First-principles data

According to r2SCAN+rVV10, a neutral vacant nitrogen site (VN) (site 1 of 2) in C2N3Zr5 [I4/mmm, No. 139] (calculated in a cell of 50 atoms) has a D(E) averaged from about 0.4 eV below to about 0.4 eV above EF of 0.255 states/eV per atom.

According to DFT-HSE06, a nitrogen dopant on an oxygen site (NO) (site 1 of 2) in Nb4O5 [P4_2/nmc, No. 137] (with 5% nitrogen) has a D(E) averaged from about 0.4 eV below to about 0.4 eV above EF of 0.203 states/eV per atom.

According to BEEF-vdW, a bromine dopant on a selenium site (BrSe) (6-fold site) in Nb6Se8Sn [P-3, No. 147] (1 out of 16) (remark: doubtful: the average over energy may be far from the value at the Fermi level itself, and can even change the other way) has a D(E) averaged from about 0.4 eV below to about 0.4 eV above EF of 0.339 states/eV per atom.

According to HISS+SOC, a neutral Sb-on-Bi antisite in Ca4Bi2Sb [I-42d] (28-atom cell) has a D(E) averaged from about 0.4 eV below to about 0.4 eV above EF of 0.431 states/eV per atom.